V_O filled by one H in amorphous Ga-Zn-O, Ga:Zn = 5:1 by r2SCAN (remark: a learned potential made the glass; not checked against measurements; leaves out levels buried in the valence band) -> σ of the occupied KS defect level over sites, charge -1 0.22 eV
an O vacancy holding one H in amorphous In-Ti oxide (In:Ti = 5:1) by DD-PBE0 (remark: a learned potential made the glass; not checked against measurements; leaves out levels buried in the valence band; some of its traps are shallow in r2SCAN, and may ionise in a larger cell) -> σ of the occupied KS defect level over sites, charge -1 0.23 eV
amorphous indium tungsten oxide (In:W = 14:1 in atomic ratio) with interstitial hydrogen by DD-PBE0 (remark: a learned potential made the glass; not checked against measurements; leaves out levels buried in the valence band; some of its traps are shallow in r2SCAN, and may ionise in a larger cell) -> standard deviation of the occupied single-particle (Kohn-Sham) defect level across sites, hydroxyl beside two trapped electrons, q = -1 0.37 eV
an O vacancy in amorphous In-Hf oxide (In:Hf = 5:1) by r2SCAN (remark: a learned potential made the glass; probably too shallow; leaves out levels buried in the valence band; some of its traps are shallow in r2SCAN, and may ionise in a larger cell) -> σ of the occupied KS defect level over sites, charge 0 0.36 eV